DFT results

| compound | symmetry | system | functional | lattice mismatch strain on 4H-SiC(0001) (best simple match) [%] | MCIA on 4H-SiC(0001) (mismatch ≤ 2%) [Å²] |
|---|---|---|---|---|---|
| orthorhombic Ti$_7$In$_2$Ga$_2$B$_8$ | #31 | substrate: SiC(0001) | r²SCAN | 1.1 | 16 |